Computed values

cubic O3Sc2 in Ia-3, electrons as charge carriers
functional: HSE06 with spin–orbit coupling
Seebeck coefficient at 900 K (doping 1e+18 per cm³): -646 μV/K
Seebeck coefficient at 900 K (doping 1e+19 per cm³): -448 μV/K
Seebeck coefficient at 900 K (doping 1e+20 per cm³): -254 μV/K
Seebeck coefficient at 900 K (doping 1e+21 per cm³): -90 μV/K

AgAlO4Si in I-4, hole transport
functional: r2SCAN with spin–orbit coupling
remark: The holes are so heavy that they may hop rather than move in bands, which the calculation assumes
Seebeck coefficient at 600 K (doping 1e+18 per cm³): 843 μV/K
Seebeck coefficient at 600 K (doping 1e+19 per cm³): 644 μV/K
Seebeck coefficient at 600 K (doping 1e+20 per cm³): 446 μV/K
Seebeck coefficient at 600 K (doping 1e+21 per cm³): 247 μV/K